Relaxed structures from a DFT study of the aqueous oxidation of the Si-H bond of SiH(GeH3)2-H (a cluster model of SiGe) by H2O2 with F⁻; 3 further explicit waters, its parts already together, multistep oxidation

They can include metastable forms and fragments. Learned potentials proposed many of the starting structures.

The reactants' complex (1 F, 2 Ge, 16 H, 5 O and 1 Si atoms, charge -1, singlet), relaxed in B3LYP-D4 in a continuum of water:
25
pbc="F F F"
Ge 0.696 2.177 -1.74
Si 0.913 1.699 0.591
Ge -1.128 2.245 1.707
H 1.261 0.269 0.792
O -2.295 -1.774 1.614
O -1.116 -1.335 2.324
F 0.428 -2.075 -1.263
O 2.694 -1.241 -2.223
O 0.775 -2.826 1.163
O -1.83 -0.925 -0.875
H 1.98 1.824 -2.524
H 0.415 3.68 -1.948
H -0.474 1.385 -2.359
H 2.017 2.522 1.156
H -1.387 3.762 1.581
H -2.321 1.507 1.07
H -1.08 1.894 3.209
H -2.162 -1.389 0.699
H -0.4 -1.927 1.95
H 1.81 -1.527 -1.863
H 2.597 -0.293 -2.393
H 0.596 -3.777 1.206
H 0.659 -2.575 0.196
H -1.718 0.03 -0.996
H -0.931 -1.328 -1.072

The products' complex (1 F, 2 Ge, 16 H, 5 O and 1 Si atoms, charge -1, singlet), relaxed in B3LYP-D4 in a continuum of water:
25
pbc="F F F"
Ge 2.38 -0.627 1.288
Si 0.218 0.113 2.014
Ge -1.155 -1.802 2.447
H -1.163 0.763 0.264
O 1.67 0.012 -2.413
O -0.499 1.147 0.935
F -2.085 0.218 -0.765
O 0.765 2.418 -1.232
O -1.641 2.02 -2.594
O -0.439 -1.635 -1.57
H 3.171 -1.167 2.503
H 2.291 -1.768 0.255
H 3.208 0.518 0.663
H 0.409 0.873 3.281
H -1.205 -2.742 1.223
H -0.58 -2.611 3.631
H -2.608 -1.41 2.799
H 0.961 -0.6 -2.111
H -2.316 2.71 -2.515
H 0.456 2.046 -0.377
H 1.428 0.873 -2.005
H -1.885 1.333 -1.913
H -0.058 2.426 -1.774
H -0.221 -2.149 -0.777
H -1.1 -0.958 -1.257

An intermediate (1 F, 2 Ge, 16 H, 5 O and 1 Si atoms, charge -1, singlet), relaxed in B3LYP-D4 in a continuum of water:
25
pbc="F F F"
Ge 1.446 0.132 2.173
Si 1.486 0.401 -0.207
Ge 4.024 0.476 -0.266
H 1.398 1.785 -0.753
O -0.412 0.213 -0.378
O -1.119 1.323 0.245
F -3.982 -0.209 -1.992
O -1.458 -2.018 0.816
O -3.453 -0.053 0.746
O -1.67 -0.082 -2.635
H 2.11 1.338 2.885
H 0.05 -0.054 2.82
H 2.285 -1.107 2.579
H 1.477 -0.796 -1.103
H 4.793 -0.812 0.196
H 4.631 0.71 -1.696
H 4.743 1.594 0.568
H -1.126 0.047 -1.789
H -1.986 0.898 0.477
H -0.986 -1.257 0.391
H -1.057 -2.091 1.696
H -3.777 -0.124 -0.175
H -2.923 -0.871 0.876
H -2.995 -0.14 -2.288
H -1.499 0.698 -3.186
